At the r2SCAN meta-GGA level, stannite Cu2GeHgS4 shows a minimum germanium–sulfur bond distance d_min of 2.25 Å, a minimum copper–sulfur bond distance d_min of 2.30 Å and a minimum mercury–sulfur bond distance d_min of 2.57 Å.
According to r2SCAN+rVV10, C9H6DyN3O7 (No. 2) has a minimum dysprosium–oxygen bond distance d_min of 2.30 Å.
According to r2SCAN meta-GGA, O9V2Zn4 (No. 4) has a minimum vanadium–oxygen bond distance d_min of 1.66 Å and a minimum zinc–oxygen bond distance d_min of 1.90 Å.
According to r2SCAN+rVV10, Ag2CdSSe3Sn (No. 8) has a minimum tin–sulfur bond distance d_min of 2.43 Å, a minimum silver–sulfur bond distance d_min of 2.49 Å, a minimum tin–selenium bond distance d_min of 2.55 Å and a minimum cadmium–sulfur bond distance d_min of 2.56 Å.